According to DFT-r2SCAN, Ba2V3O9 [P21] (+0.5% isotropic strain within the (001) plane) has a largest spin moment on one atom of 0.769 μB, an energy relative to the unstrained cell of 0.275 meV/atom and a mean in-plane stress, positive in tension of 0.575 GPa. According to DFT-r2SCAN, ErNbAl4 [F-43m] has a largest spin moment on one atom of 2.928 μB. According to DFT-HSE06, MoVTe4 [P-6m2] (uniaxially strained by -4.5% along [1-100], zero transverse strain) has a largest spin moment on one atom of 1.397 μB. According to DFT-HSE06, Mg4MnSe2Te3 [Imm2] (same cell size and shape as Cd4MnSe2Te3) has a largest spin moment on one atom of 4.697 μB.